Task: estimate the DFT-HSE06 result for the (11-20) face of LiSnBr3 (R3c) (7.2 Å film).
Answer: electron affinity 2.9 eV

Task: estimate the DFT-PBEsol result for MnFeCo3Pd3 (C2/m).
Answer: density 10.02 g/cm³, mean distance to the nearest neighbour 2.595 Å, lattice constant a 7.298 Å, lattice constant b 7.379 Å, lattice constant c 5.215 Å and β of the conventional cell 134.3 °

Q: What does DFT-r2SCAN give for Fe substituting for Pd in YPdZn4 (F-43m) (1 in 4)?
A: The density of states within about 0.4 eV of the Fermi level is 0.397 states/eV per atom, the spin polarisation near the Fermi level is 7.86 %, the net spin moment of the cell is 1.353 μB and the largest spin moment on one atom is 2.690 μB.

Q: What does DFT-r2SCAN give for niobium at the zirconium position in Zr2Ag3 (I4/mmm) (1 in 10)?
A: The mean distance from the doped site to its 14 nearest neighbours is 3.223 Å and the change in volume per atom is -1.403 %.

Q: What does BEEF-vdW give for Ge substituting for As in SrPdCuAsSb (Cmme) (1 in 6) (remark: doubtful: it includes the strain energy of another functional's geometry)?
A: The substitution energy is 0.2 eV.

Task: estimate the optB88-vdW result for Ir8Te9S3 (P1).
Answer: calculated band gap 0.0 eV

Q: What does MS-PBEl give for a neutral iridium monovacancy (site 1 of 3) in RuIr5 (Cmmm) (36-atom cell, Ru-rich) (remark: doubtful: it includes the strain energy of another functional's geometry)?
A: The formation energy is 2.9 eV.

Q: What does r2SCAN+rVV10 give for CoAu8 (I4/mmm) (remark: not the ground state)?
A: The volume is 17 Å³ per atom.